Calculated properties

Hf2ZrTiS8 (C2/m), sheet, 1 layer
functional: MACE-MPA-0+D3(BJ) (machine-learned potential)
cleaving energy: 0.4 J m-2

hcp Pd (P6₃/mmc), (0001) surface plane, film 9.1 angstroms in thickness
functional: r2SCAN
theoretical bandgap energy: 0.0 eV
experiment: bulk Pd (phase not stated): band gap 0 eV (a metal, no gap)

orthorhombic ruthenium nickel tin silicide RuNiSnSi (Pmn2₁)
functional: PBE
formation enthalpy: -0.3 eV/atom

orthorhombic HgZnCdMgTe₄ (Aem2)
functional: PET-MAD-S 1.6 (machine-learned potential)
atomic volume: 33 Å³ per atom

Y2PtZn (P4/mmm)
functional: PBE
DOS near EF (about ±0.4 eV): 0.621 states/eV per atom

anatase HfO₂ (I4₁/amd), neutral V_{O} defect, supercell of 30 atoms
functional: PBE
theoretical width of the largest electronic gap close to EF: 2.937 eV
theoretical HOMO-LUMO energy gap ΔEHL: 1.329 eV
experiment: undoped HfO2 (phase not stated): band gap 5.8 eV

monoclinic GaAlO₃ (C2/m), (100) surface plane, film 17.7 angstroms in thickness
functional: PBE
conduction band minimum below the vacuum level: 3.8 eV

monoclinic ordered Hf₀.₅Ti₀.₅O₂ (Pc)
functional: PBE
theoretical bandgap energy: 2.9 eV
experiment: Hf0.5Ti0.5O2 (orthorhombic, Pbcn): optical gap 3.42 eV (film, as deposited, indirect allowed transition, XPS Hf:Ti 0.48:0.52, optical absorption)

Cd3HgSeTe3 (R3m), P substituting for Se, 1 in 4
functional: PBEsol
remark: doubtful: it includes the strain energy of another functional's geometry
substitution energy: 1.6 eV

tetragonal ordered Ge₀.₅Si₀.₅O₂ (P-42₁m)
functional: HSE06@PBE
theoretical bandgap energy: 4.6 eV

monoclinic cadmium zinc molybdenum oxide CdZnMo₂O₈ (P2)
functional: LDA
atomic volume: 11 Å³ per atom

Bi₂Sb₄Te₉, neutral V_{Sb} defect (site 1 of 4) in a sheet, supercell of 30 atoms
functional: r2SCAN
remark: doubtful
total spin moment ms of the cell: 0.001 μB
largest local magnetic moment (spin contribution): 0.000 μB

vacancy-ordered double perovskite Cs₂TeBr₆
functional: PBEsol
effective mass of electrons: 0.39 m_e

CsCl-type SiRu (Pm-3m), (110) surface, 6.2 Å film
functional: RPBE
remark: doubtful: it includes the strain energy of another functional's geometry
surface energy γ: 1.4 J m-2

monoclinic lutetium aluminum gallium oxide LuAl₂GaO₆ (Cm)
functional: MACE-MPA-0+D3(BJ) (machine-learned potential)
transverse wave speed cT in a polycrystalline solid: 3.465 km s⁻¹
elastic Debye temperature θD: 515.7 K

rhombohedral zirconium niobium carbide ZrNb₃C₄ (R-3m), neutral V_{Nb} defect (site 2 of 2), 32-atom supercell, referenced to the pure elements
functional: PET-OMat-S (machine-learned potential)
E_f: 4.6 eV

monoclinic MoW₂S₅Se (Cm), two-dimensional (2D) nanosheet, 1 monolayer
functional: HSE06@PBE
remark: doubtful
conduction band minimum below the vacuum level: 3.6 eV

tetragonal rubidium molybdenum ruthenium arsenide RbMoRuAs₂ (I-4m2)
functional: PBEsol
DOS near EF (about ±0.2 eV): 0.608 states/eV per atom

rock-salt LiCl (Fm-3m)
functional: r2SCAN
a: 5.113 angstrom
experiment: a = 5.13 Å (rock-salt (B1), 298 K)

2H-WSSe, two-dimensional (2D) nanosheet, 3-layer slab
functional: LDA
remark: doubtful
conduction band minimum below the vacuum level: 5.5 eV

orthorhombic zirconium hafnium titanium oxide Zr₂HfTiO₈ (Immm)
functional: B3LYP
theoretical bandgap energy: 4.5 eV

monoclinic gallium aluminum nitride Ga₅AlN₆ (Cm), neutral V_{N} defect (site 2 of 6), 36-atom supercell, referenced to the pure elements
functional: PBE+D4
remark: doubtful: it includes the strain energy of another functional's geometry
E_f: 4.2 eV

CoNiSi4, (100) film, about 8 Å thick ({110} on the underlying cubic axes), with Ir for the outermost Co
functional: LDA
work function Φ: 5.1 eV

ZnGeAs2 (R3m), (11-20) surface, 8.0 Å film
functional: PBEsol
conduction band minimum below the vacuum level: 4.7 eV
experiment: ZnGeAs2 (chalcopyrite, I-42d): electron affinity 4.2 eV